Computed values

monoclinic Tl3Ga5O12 (space group P2_1) / r2SCAN / cell volume per atom 12.6 Å3/atom
Sb2O4(SO4) (space group P2/c) / HSE06 / cell volume per atom 13.6 Å3/atom
γ-CsSnBr3 / r2SCAN+rVV10 / E_f -1.36 eV atom⁻¹
orthorhombic Nd8SiO4(AsO4)7 (space group I222) / r2SCAN / incompressibility 129 GPa
cubic NaCu6O8 (space group Fm-3m) / r2SCAN+U / incompressibility 134 GPa
orthorhombic MoO2Cl2 (space group Fmm2) / r2SCAN+rVV10 / cell volume per atom 20.9 Å3/atom
Ir2SnSb (space group P-6m2), (10-10) surface / r2SCAN / γ_surf 1.25 J/m²
rhombohedral MgNiO3 (space group R3c) / r2SCAN+U / ρ_calc 4.77 g/cm^3 / formation energy with respect to competing phases 178 meV per atom